When C₂H₃KN₈O₂ [P1̄, no. 2] is calculated with r2SCAN+rVV10, the mean phonon frequency (K) is 128 cm-1, the mean phonon frequency (C) is 979 cm-1, the mean phonon frequency (O) is 468 cm-1, the mean phonon frequency (N) is 740 cm-1 and the mean phonon frequency (H) is 1702 cm-1. We ran r²SCAN on InGeNbO₆ [P4₂nm, no. 102] and found that its mean phonon frequency (In) is 175 cm-1, its mean phonon frequency (Ge) is 266 cm-1, its mean phonon frequency (Nb) is 250 cm-1 and its mean phonon frequency (O) is 463 cm-1. When Cs₃NaCr₂O₈ (cesium sodium chromium oxide) [P3̄m1, no. 164] is calculated with r²SCAN, the mean phonon frequency (Cs) is 66 cm-1, the mean phonon frequency (Na) is 142 cm-1, the mean phonon frequency (Cr) is 442 cm-1 and the mean phonon frequency (O) is 408 cm-1. When Sr₂MgBiSb (strontium magnesium bismuth antimonide) [Cmc2₁, no. 36] is calculated with r2SCAN+rVV10, the mean phonon frequency (Sr) is 101 cm-1, the mean phonon frequency (Mg) is 209 cm-1, the mean phonon frequency (Bi) is 74 cm-1 and the mean phonon frequency (Sb) is 97 cm-1. We ran r2SCAN+rVV10 on AgCuIn₂Se₄ (silver copper indium selenide) [I4̄, no. 82] and found that its mean phonon frequency is 130 cm-1, its Debye temperature of the mean phonon frequency is 250 K, its widest phonon gap is 20 cm-1, its zero point energy is 24.2 meV/atom and its isochoric specific heat at 298 K is 0.267 J/(g K). When CoCO3 [R-3c] is calculated with r2SCAN+U, the mean phonon frequency (Co) is 203 cm-1, the mean phonon frequency (C) is 1018 cm-1 and the mean phonon frequency (O) is 545 cm-1. When MnIn₂F₈ (manganese indium fluoride) [C2/m, no. 12] is calculated with r2SCAN+U, the mean phonon frequency (Mn) is 206 cm-1, the mean phonon frequency (In) is 179 cm-1 and the mean phonon frequency (F) is 287 cm-1. When Na₂RuO₃ (sodium ruthenium oxide) [C2/c, no. 15] is calculated with r²SCAN, the mean phonon frequency (Na) is 233 cm-1, the mean phonon frequency (Ru) is 243 cm-1 and the mean phonon frequency (O) is 431 cm-1. We ran r2SCAN+U+rVV10 on CsTi₂Cl₇ (cesium titanium chloride) [P2/c, no. 13] and found that its mean phonon frequency (Cs) is 53 cm-1, its mean phonon frequency (Ti) is 231 cm-1 and its mean phonon frequency (Cl) is 177 cm-1. When Na₂Cu₃Ge₄O₁₂ [P1̄, no. 2] is calculated with r²SCAN, the mean phonon frequency (Na) is 203 cm-1, the mean phonon frequency (Cu) is 210 cm-1, the mean phonon frequency (Ge) is 294 cm-1 and the mean phonon frequency (O) is 465 cm-1. When LaY₂ScSe₆ (lanthanum yttrium scandium selenide) [R3, no. 146] is calculated with r2SCAN+rVV10, the mean phonon frequency (La) is 104 cm-1, the mean phonon frequency (Y) is 140 cm-1, the mean phonon frequency (Sc) is 186 cm-1 and the mean phonon frequency (Se) is 130 cm-1. When antifluorite magnesium plumbide is calculated with r²SCAN, the mean phonon frequency is 151 cm-1, the Debye temperature of the mean phonon frequency is 290 K, the widest phonon gap is 57 cm-1, the zero point energy is 28.1 meV/atom and the isochoric specific heat at 298 K is 0.278 J/(g K). As measured, it has a Debye temperature of 274 K. When Ba₄AgCuO₆ (barium silver copper oxide) [Cmcm, no. 63] is calculated with r²SCAN, the mean phonon frequency (Ag) is 131 cm-1, the mean phonon frequency (Ba) is 105 cm-1, the mean phonon frequency (Cu) is 264 cm-1 and the mean phonon frequency (O) is 330 cm-1. We ran r2SCAN+rVV10 on Sb₄Te₃ [R3̄m, no. 166] and found that its mean phonon frequency is 92 cm-1, its Debye temperature of the mean phonon frequency is 177 K, its widest phonon gap is 0 cm-1, its zero point energy is 17.2 meV/atom and its isochoric specific heat at 298 K is 0.197 J/(g K). When Ba₃FeSbO₇ [I4mm, no. 107] is calculated with r2SCAN+U, the mean phonon frequency (Ba) is 112 cm-1, the mean phonon frequency (Fe) is 238 cm-1, the mean phonon frequency (Sb) is 239 cm-1 and the mean phonon frequency (O) is 370 cm-1. We ran r²SCAN on ScCuGe [P-62m] and found that its mean phonon frequency (Sc) is 214 cm-1, its mean phonon frequency (Cu) is 140 cm-1 and its mean phonon frequency (Ge) is 180 cm-1.